Compound  Symmetry  System  Method  Isotropic ¹⁷O hyperfine constant A_iso [MHz]  ¹⁷O dipolar hyperfine coupling T (A∥ = a_iso + 2T) [MHz]  Oxygen-17 quadrupole coupling constant (QCC) [MHz]  η  Voronoi atomic spin population ρ [electrons]  Atomic s spin population ρs (PAW sphere) [electrons]
monoclinic hafnium oxide  P21/c  Sc–vacancy complex (Sc_Hf–V_O), charge +2, spin 1/2, on the O site with 3 Hf at a mean 2.08 Å, about C1 symmetry, nucleus: O with 2 Hf at 2.04 to 2.16 Å and 1 Sc at 2.10 Å, 2.53 Å from the atom with the most spin  HSE06  -20.9  -18.3  1.83  0.13  0.107  0.003